DFT results

hybrid DFT (HSE06) predicts that Au1 Ca1 P1 Sr1 (No. 216) has a calculated energy gap of 0.8 eV.
r2SCAN+U gives K4InPu3O12 (P-1) a calculated energy gap of 1.2 eV.
hybrid DFT (HSE06) gives Ba1 Sb2 Th1 (No. 166) a calculated energy gap of 0.3 eV.
r2SCAN+rVV10 gives C16H17ClN4OS (No. 2) a calculated energy gap of 2.7 eV.
DFT (r2SCAN) gives ordered Ba0.5Sr0.5Al2 (No. 44) a calculated energy gap of 0.0 eV.
hybrid DFT (HSE06) gives As4 Mg3 Rb2 Si1 (No. 21) a calculated energy gap of 1.7 eV.
hybrid DFT (HSE06) gives C8H18O4S4 (No. 15) a calculated energy gap of 5.2 eV.
hybrid DFT (HSE06) predicts that TiPd14Sn (P4/mmm) has a calculated energy gap of 0.0 eV.
hybrid DFT (HSE06) gives I4 Pt1 Sr4 (No. 12) a calculated energy gap of 0.0 eV.
hybrid DFT (HSE06) gives Rb3KZn2Pb2 (Pm) a calculated energy gap of 0.5 eV.
hybrid DFT (HSE06) predicts that Sc3OCl7 (P3m1) has a calculated energy gap of 5.0 eV.
hybrid DFT (HSE06) predicts that Cl6 Cs2 Pu1 Rb1 (No. 14) has a calculated energy gap of 3.8 eV.